PBE run on Ti2HfCN2 [I4/mmm, no. 139], neutral Hf-on-Ti antisite (Hf_Ti), simulation box of 30 atoms finished: electronic density of states near the Fermi level (within about 0.4 eV) = 0.341 states/eV per atom
r2SCAN run on In4Ga3AlN8 [P3m1, no. 156] finished: calculated largest eigenvalue gap in the neighborhood of the Fermi level = 0.489 eV, calculated occupied-unoccupied gap = 0.489 eV
LDA (VWN) run on FeCu [P4/mmm], (110) surface, 8.7 Å film (remark: doubtful: it includes the strain energy of another functional's geometry) finished: surface energy = 2.5 J/m2
LDA run on (110) ZrPtSi surface [F-43m, no. 216], 4.3 Å thin film (remark: doubtful: it includes the strain energy of another functional's geometry) finished: surface energy = 2.3 J/m2
PBE run on NaGe3P3 [Pmc21, no. 26], neutral Ge monovacancy (V_Ge) (next to 1 Ge and 3 P), simulation box of 28 atoms (remark: doubtful: the cell, or its vacuum, may be too small for this result) finished: average outward relaxation of the first-neighbor shell around the defect = 0.587 Å, maximum atomic displacement in the host lattice = 0.800 Å
LDA run on NiCdSn2, (10-10)-oriented film, approximately 7 Å thick, indexed in the unit cell of the ordered structure finished: electronic density of states near the Fermi level (within about 0.2 eV) = 0.573 states/eV per atom
GFN1-xTB (tight binding) run on MoWS4, sheet (remark: doubtful: the cell and its end members may not have kept one structure) finished: ΔE_mix vs. isostructural 2D WS2 and 2D MoS2 = -4.229 meV/atom
r2SCAN run on (10-10) Mo3CP2 surface [R32, no. 155], 4.7 Å thin film finished: electronic density of states near the Fermi level (within about 0.2 eV) = 0.611 states/eV per atom